Simulation summary

| crystal | system | functional | remark | TS energy referenced to the separated reactants, neutral site and gas-phase H₂O [eV] |
|---|---|---|---|---|
| a regular Hf-O bond near the interface of HfO2 on Si(001) | 1.7 Å into the amorphous HfO2 from interface 1, the upper (001) face of Si against HfO2, total charge 0, reaction: among the atoms of Hf-O + H2O, a step that breaks Si-O, Hf-O and O-H and forms Si-O, Si-O and O-H | r2SCAN+rVV10 | one path at one site in one model; a more direct path may be much lower; more than one step, with one saddle converged; not checked against measurements | 1.47 |